At the r²SCAN level, an N vacancy plus F close to the interface between Si3N4 and a polar face of GaN (1.4 Å deep in a-Si3N4 on N-face GaN (000-1), interface 2) (remark: one site in one model; not checked against measurements) shows a binding energy (positive if bound) relative to interstitial F 4.7 Å into the amorphous Si3N4 (Fermi level at the VBM of GaN) of 3.89 eV, a binding energy (positive if bound) relative to interstitial F 4.7 Å into the amorphous Si3N4 (Fermi level at mid-gap of GaN) of 1.52 eV and a binding energy (positive if bound) relative to interstitial F 4.7 Å into the amorphous Si3N4 (Fermi level at the CBM of GaN) of 0.90 eV.